K$_2$P$_4$S$_{11}$ [No. 5] was studied in DD-r²SCANH, where its smallest vertical gap relative to the band gap E$_g$, both from DD-r2SCANH equals 0.09 eV.
NbBO$_4$ [No. 88] was studied in DD-r²SCANH with spin-orbit coupling, where its smallest vertical gap relative to the band gap E$_g$, both from DD-r2SCANH equals 0.10 eV.
Cs$_2$Rb$_3$Li$_2$F$_7$ [No. 139] was studied in DD-r²SCANH with spin-orbit coupling, where its smallest vertical gap relative to the band gap E$_g$, both from DD-r2SCANH equals 0.30 eV.
BaZnOTe [P63mc] was studied in DD-r²SCANH with spin-orbit coupling, where its smallest vertical gap relative to the band gap E$_g$, both from DD-r2SCANH equals 0.00 eV.
Within DD-r²SCANH with spin-orbit coupling, TlHgF$_3$ [No. 161] is found to have a smallest vertical gap relative to the band gap E$_g$, both from DD-r2SCANH of 0.05 eV.
Within DD-r²SCANH with spin-orbit coupling, Sr$_2$PtH$_4$ [No. 139] is found to have a smallest vertical gap relative to the band gap E$_g$, both from DD-r2SCANH of 0.31 eV.
Within DD-r²SCANH with spin-orbit coupling, BaAlGeH [No. 156] is found to have a smallest vertical gap relative to the band gap E$_g$, both from DD-r2SCANH of 0.46 eV.
Within DD-r²SCANH with spin-orbit coupling, BaBOF$_3$ [No. 9] is found to have a smallest vertical gap relative to the band gap E$_g$, both from DD-r2SCANH of 0.11 eV.
Within DD-r²SCANH with spin-orbit coupling, NaBaAlF$_6$ [No. 131] is found to have a smallest vertical gap relative to the band gap E$_g$, both from DD-r2SCANH of 0.00 eV.
Ca3Al2N4 [C2/c] was studied in DD-r²SCANH, where its smallest vertical gap relative to the band gap E$_g$, both from DD-r2SCANH equals 0.00 eV.
Within DD-r²SCANH with spin-orbit coupling, lithium strontium orthosilicate (Li$_2$SrSiO$_4$) [No. 121] is found to have a smallest vertical gap relative to the band gap E$_g$, both from DD-r2SCANH of 0.46 eV.
Within DD-r²SCANH with spin-orbit coupling, Lu$_2$WO$_6$ [No. 13] is found to have a smallest vertical gap relative to the band gap E$_g$, both from DD-r2SCANH of 0.00 eV.
TlSr$_2$TaO$_6$ [No. 87] was studied in DD-r²SCANH with spin-orbit coupling, where its smallest vertical gap relative to the band gap E$_g$, both from DD-r2SCANH equals 0.13 eV.
LiSiBO$_4$ [No. 20] was studied in DD-r²SCANH, where its smallest vertical gap relative to the band gap E$_g$, both from DD-r2SCANH equals 0.00 eV.
KAuS [No. 63] was studied in DD-r²SCANH with spin-orbit coupling, where its smallest vertical gap relative to the band gap E$_g$, both from DD-r2SCANH equals 0.22 eV.
α-lead tin tetrafluoride [No. 129] was studied in DD-r²SCANH with spin-orbit coupling, where its smallest vertical gap relative to the band gap E$_g$, both from DD-r2SCANH equals 0.21 eV.
lutetium tellurate (Lu$_2$TeO$_6$) [No. 150] was studied in DD-r²SCANH with spin-orbit coupling, where its smallest vertical gap relative to the band gap E$_g$, both from DD-r2SCANH equals 0.13 eV.
Within DD-r²SCANH with spin-orbit coupling, ZnHfN$_2$ [No. 156] is found to have a smallest vertical gap relative to the band gap E$_g$, both from DD-r2SCANH of 0.42 eV.
Within DD-r²SCANH, K2C2 [I41/acd] is found to have a smallest vertical gap relative to the band gap E$_g$, both from DD-r2SCANH of 0.03 eV.
silver(I) perrhenate (AgReO$_4$) [No. 88] was studied in DD-r²SCANH with spin-orbit coupling, where its smallest vertical gap relative to the band gap E$_g$, both from DD-r2SCANH equals 0.12 eV.
Within DD-r²SCANH with spin-orbit coupling, SrHgO$_2$ [No. 166] is found to have a smallest vertical gap relative to the band gap E$_g$, both from DD-r2SCANH of 0.21 eV.
ordered Mg$_{2.5}$Zn$_{0.5}$As$_2$ [No. 156] was studied in DD-r²SCANH with spin-orbit coupling, where its smallest vertical gap relative to the band gap E$_g$, both from DD-r2SCANH equals 0.27 eV.
Within DD-r²SCANH, lithium borofluoride (LiBF$_4$) [No. 9] is found to have a smallest vertical gap relative to the band gap E$_g$, both from DD-r2SCANH of 0.00 eV.
NaAuCO$_3$ [No. 193] was studied in DD-r²SCANH with spin-orbit coupling, where its smallest vertical gap relative to the band gap E$_g$, both from DD-r2SCANH equals 0.00 eV.